First-principles data

compound & system & functional & remark & adsorption energy penalty vs. the clean surface (positive = weaker binding) [eV] \\
\hline
adsorbed CH$_{3}$ on Ir(111) (cyclopentadienyl precoverage 1.9 nm⁻²) & slab area 1.61 × 10⁻¹⁴ cm² per cell & rev-vdW-DF2 & this method missed its lab check on clean surfaces; the layer has a lower arrangement that the search missed; the clean surface's cell may differ in width & 0.07 \\